Calculated properties

At the r²SCAN+U level, orthorhombic ZnFeO2 (Pca2_1) shows a formation energy of -1.53 eV/atom.